First-principles data

Calculations on Cd2HgZn3Te6 (space group #157) with MACE-MPA-0 (machine-learned potential) yield a modulus of rigidity (Hill average) of 15.65 GPa, a polycrystalline Young's modulus (Hill) of 41.45 GPa, a highest zone-center phonon frequency of the computed cell of 155.6 1/cm, an enthalpy of mixing ΔH_mix from the P3m1 end members CdZnTe2 and HgZnTe2 of 0.263 meV per atom, a Poisson's ratio (Voigt–Reuss–Hill average) of 0.324 and a polycrystalline longitudinal elastic wave velocity vl of 3.229 km s⁻¹.

Calculations on cadmium at the aluminum position (next to 4 As) in Ga2Al4As5Sb (space group #146) (on 1 of 16 sublattice sites) with r2SCAN yield a unit-cell parameter a of 7.048 Å, a cell length c of 20.11 Å, an average distance from the dopant site to its 4 nearest neighbors of 2.631 Å and a ΔV/V (per-atom volumes) of 0.804 %.